We ran HSE06 on V_Po× in Po2Rb2Zn (Ibam, No. 72) (30-atom cell, from the pure elements) (remark: doubtful: it includes the strain energy of another functional's geometry) and found that its E_form is 2.59 eV.
We ran PET-OMat-S (machine-learned potential) on Ag2Cd2Ga2Se5Te (P1, No. 1) and found that its transverse sound velocity vt of the polycrystalline aggregate is 1.703 km s⁻¹ and its ΘD (elastic) is 187.0 K.
We ran PBEsol on Cd_Al (next to 4 Sb) in Al3As2In4Sb5 (Cm, No. 8) (1 in 9) and found that its theoretical HOMO-LUMO energy gap ΔEHL is 0.000 eV.
We ran PET-OMat-S (machine-learned potential) on Ge_Si× in ordered Sn0.125Ge0.75Si0.125 (Amm2, No. 38) (32-atom cell, from the pure elements) and found that its E_form is -0.09 eV.
We ran r²SCAN+rVV10 on LiTaNb2O8 (P-1) and found that its formation energy is -2.96 eV/atom.
When a (101) slab of AlNb5Sn2 (I4/mcm, No. 140) (9.2 Å film) is calculated with PET-OMat-S (machine-learned potential), the surface energy σ is 1.68 J m⁻².
We ran r²SCAN on Ba_Sr in Ga5Pd2Sr (Immm, No. 71) (1 in 4) and found that its ΔE_sub is 0.00 eV.
We ran PBEsol on Mg_Si in O2Si (P6322, No. 182) (25% Mg) and found that its total spin magnetic moment of the cell is 2 Bohr magnetons and its largest local magnetic moment (spin contribution) is 0.439 Bohr magnetons.
When a (110) slab of AlAsGaN (P2221, No. 17) (7.1 Å film) is calculated with r²SCAN+rVV10, the ionisation energy is 5.14 eV.
We ran LDA on Sc_Mg× in MgNiPdSc (F-43m, No. 216) (32-atom cell, from the pure elements) (remark: doubtful: it includes the strain energy of another functional's geometry) and found that its E_form is -0.55 eV.
We ran r²SCAN on V_N× (4-fold site) in NNi3Pd (Cm, No. 8) (30-atom cell) (remark: doubtful: the average over energy may be far from the value at the Fermi level itself, and can even change the other way) and found that its average DOS within approximately ±0.4 eV of the Fermi level is 1.221 states/eV per atom.
When a (010) slab of CdCu2GeS3Se (Cm, No. 8) (3.9 Å film) is calculated with LDA, the theoretical energy gap is 1.64 eV.